According to r²SCAN, with independent particles, Tm₂Hg in Pnma has a film k at 365 nm of 2.48 and a film refractive index at 365 nm of 2.16.
According to r²SCAN, with independent particles, Sr4MnAs4 in P42/nmc has a film k at 365 nm of 1.30 and a film refractive index at 365 nm of 2.62.
At the r²SCAN+U with the gap of HSE06, with independent particles level, Bi3WO7 in C2 shows a film k at 365 nm of 0.47 and a film refractive index at 365 nm of 3.09.
According to r²SCAN, with independent particles, Hf₂PdH₂ in I4/mmm has a film k at 365 nm of 1.58 and a film refractive index at 365 nm of 2.53.